r2SCAN+rVV10 run on non-crystalline Hf2Si2O5N2, reaction Hf-O + H2 → Hf-H + H-O of one molecule with one Hf-O bond, at one 2.33 Å bond picked as typical, with the attacked Hf bonded to 5 O and 2 N, and the leaving O to 1 Si and 2 Hf at angles of 87° and 108° to the bond, in the product (remark: a learned potential made the glass; other bonds change too; the attacked bond doesn't fully break) finished: Hf–O distance for the scissile bond (attacked to departing atom) = 2.67 Å, distance between the attacked Hf and the attacking H of the molecule = 1.96 Å, distance between the molecule's attacking and transferred hydrogen atoms = 3.07 Å, distance of the transferred hydrogen atom from the leaving oxygen atom = 0.98 Å
PBEsol run on SiO2(101) (α-cristobalite, 4.9 single silanols/nm²), band of the bend of OH bonded to Si (the higher in wavenumber of 2 such; one mode per cell) at the reacting site before the step Ta-O-H* + HfCl4 → Ta-O-HfCl3* + HCl (earlier: TaCl5 binds at O-H and loses Cl as HCl, then H2O replaces the grafted group's Cl with OH, releasing HCl (four times)), A_cell = 1.6 nm² (remark: not checked against measurements; rough, from few k-points) finished: in-plane infrared intensity I_x + I_y per cell = 46 km/mol
LAK on r2SCAN geometries run on amorphous Ga-Zn oxide (Ga:Zn = 1:5), O atom (bonded to 4 Zn; 2.58 Å from the defect) at interstitial H (charge -1; as H on metal; nearest metals Zn at 1.8 Å, Zn at 1.8 Å, Zn at 2.6 Å, Zn at 2.8 Å and Zn at 2.8 Å) (remark: such values missed their lab check; a learned potential made the glass; usually not the lowest form at this charge) finished: ¹⁷O QCC (C_Q) = -2.04 MHz
HSE06 run on wurtzite AlN [P63mc], Mg on Al's site next to Mg on Al's site, charge 0, spin 1, about Cs symmetry, nucleus: Al with 4 N at 1.87 to 1.91 Å, 2.93 Å from the atom with the most spin (remark: the isotropic part lacks core polarization) finished: isotropic component of the aluminum-27 hyperfine interaction = -11.1 MHz, axial part b of the aluminum-27 hyperfine interaction (A∥ = A_iso + 2b) = 0.54 MHz
harmonic transition-state theory on RPBE//rev-vdW-DF2 run on the reaction N2H4* → 2 NH2* on Mo(321) precovered with 3.0 (CH3)3CN per nm², 1.67 nm² cell (remark: the layer has a lower arrangement that the search missed; the layer rearranges into a higher form than its reference, and a lower one may exist; the search may have missed a lower arrangement of the layer; any barrier to entering the layer is left out) finished: decadic logarithm of the reactive sticking coefficient at 300 °C in the absence of blocking by the layer = -3.1
a mean-field microkinetic model on rev-vdW-DF2 (worse than guessing on published processes) run on thermal ALD of W on W(110) from WO2Cl2, then B2H6, doses: 10 Pa for 2 s then 100 Pa for 10 s, with 5 s purges (remark: this model missed its lab check; saturation is unsure, as dense layers rebuild the surface; no growth of W, with solid B favoured; that may be false, as this functional puts deposition too far uphill) finished: net W deposition per ALD cycle at 200 °C = 0.00 atoms/nm², net W deposition per ALD cycle at 300 °C = 0.00 atoms/nm², net W deposition per ALD cycle at 400 °C = 0.00 atoms/nm²
r2SCAN+rVV10 run on a shorted capacitor of wurtzite AlN (0001) between Cr(001) electrodes, 8 cation planes thick, bcc Cr strained to fit the film, abrupt single-domain model, at the interface that the polarization points away from (remark: not checked against measurements) finished: distance between the film's outermost cation plane and the first electrode plane = 2.45 Å, rumpling of the electrode's first atomic plane = 0.28 Å, Bader charge summed over the near half of the electrode, per interface area = 4.55 e/nm², average net Bader charge of the outermost N in the film = -2.20 e, furthest extent of the film's nitrogen beyond its last cation layer towards the electrode = 0.63 Å
rev-vdW-DF2 run on CCHCHCHCHC/C54-TiSi2(131) (Si/Ti-terminated, axis convention a < b < c) finished: minimum bond length from adsorbed-species carbon to surface silicon = 1.81 Å, minimum bond length from adsorbed-species carbon to surface titanium = 2.04 Å, longest C–C bond in the adsorbed species = 1.44 Å